DFT results

[PBEsol] Pb₃Cd₂Se₅ in R3̄m: heat of formation = -0.51 eV atom⁻¹
[TM] hexagonal LiO in P63/mmc, started as P63/mmc: heat of formation = -1.53 eV atom⁻¹; vs measured: formation enthalpy -151.2 kcal/mol for Li2O2 (298 K)
[r2SCAN] InYSe2 in Cmme: heat of formation = -1.29 eV atom⁻¹
[r2SCAN] Sc₄Ga₂O in I4/mmm: heat of formation = -1.37 eV atom⁻¹
[PBEsol] ScTlSe₂ in R3̄m: heat of formation = -1.24 eV atom⁻¹
[optPBE-vdW] MgCd5ZnTe7 in R3m (remark: doubtful: it includes the strain energy of another functional's geometry): heat of formation = -0.50 eV atom⁻¹
[r2SCAN] HgGa₂Te₂Se₂ in P1: heat of formation = -0.47 eV atom⁻¹
[LDA] PbMg5S4Se2 in P3m1 (remark: doubtful: it includes the strain energy of another functional's geometry): heat of formation = -1.23 eV atom⁻¹